Calculated properties

When P substituting for O (P(O)) (5-fold site) in RbNaH2O2 (Pm, no. 6) ((001) biaxial strain ε_∥ = +1% (ordered-cell indexing), 1 of 12 sublattice sites) is calculated with r²SCAN (remark: doubtful: it includes the strain energy of another functional's geometry), the substitution energy E_sub is 4.21 eV.
When Zn substituting for Al (Zn(Al)) in 2H-AuAlO2 (1/8 substitution) is calculated with PET-OMat-S (machine-learned potential), the substitution energy E_sub is 4.25 eV.
When B substituting for Al (B(Al)) (site 1 of 4) in TaTiAl8 (P2/m, no. 10) (1/32 substitution) is calculated with r2SCAN+SOC (remark: doubtful: it includes the strain energy of another functional's geometry), the substitution energy E_sub is 1.63 eV.
We ran MACE-MPA-0 (machine-learned potential) on In substituting for Mg (In(Mg)) in MgScGaO4 (R3m, no. 160) (1/4 substitution) and found that its substitution energy E_sub is 3.27 eV.
We ran optB88-vdW on Cl substituting for S (Cl(S)) in WSSe (P-3m1, no. 164) (1/8 substitution) (remark: doubtful: it includes the strain energy of another functional's geometry) and found that its substitution energy E_sub is 1.45 eV.
We ran PBE+D3 on As substituting for P (As(P)) (3-fold site) in Al5BN4P2 (P3m1, no. 156) (1/8 substitution) (remark: doubtful: it includes the strain energy of another functional's geometry) and found that its substitution energy E_sub is 0.80 eV.
We ran optB88-vdW on S substituting for Se (S(Se)) in PdTeSe (P3m1, no. 156) (1/9 substitution) and found that its substitution energy E_sub is -0.09 eV.
When Ge substituting for B in RbMgBO3 (P63/mmc) (1 in 6) is calculated with r²SCAN, the substitution energy E_sub is 4.01 eV.
We ran r²SCAN on Hf substituting for Nb in TaNb2P3 (P-6m2) (1 in 8) (remark: doubtful: it includes the strain energy of another functional's geometry) and found that its substitution energy E_sub is -0.05 eV.
We ran r2SCAN+SOC on Ag substituting for Zn (Ag(Zn)) in NiZnAl4 (I422, no. 97) (1/4 substitution) (remark: doubtful: it includes the strain energy of another functional's geometry) and found that its substitution energy E_sub is 0.56 eV.
When Ga substituting for Si (Ga(Si)) in cubic SrSi2 (1/16 substitution) is calculated with PET-OMAD-S (machine-learned potential), the substitution energy E_sub is -0.08 eV.
When Te substituting for Sb (Te(Sb)) in In2AlAs2Sb (P3m1, no. 156) ((0001) biaxial strain ε_∥ = -1.6% (ordered-cell indexing), 1 of 4 sublattice sites) is calculated with MACE-MPA-0 (machine-learned potential), the substitution energy E_sub is -0.51 eV.
We ran PET-MAD-S 1.6 (machine-learned potential) on rubidium on the potassium site in Au5K (P6/mmm, hexagonal) (substituted fraction x = 1/6) and found that its substitution energy E_sub is 0.22 eV.
We ran MACE-MPA-0 (machine-learned potential) on Mo substituting for Fe (Mo(Fe)) in LiFeP (P4/nmm, no. 129) (1/8 substitution) and found that its substitution energy E_sub is 0.90 eV.
When Zr substituting for Ta (Zr(Ta)) (3-fold site) in Ta2NbN3 (P-6, no. 174) (1/12 substitution) is calculated with GGA-PBEsol, the substitution energy E_sub is -0.83 eV.
We ran optB88-vdW on As substituting for Se (site 1 of 3) in W3MoSe3Te5 (Pm) (1 in 6) (remark: doubtful: it includes the strain energy of another functional's geometry) and found that its substitution energy E_sub is 1.17 eV.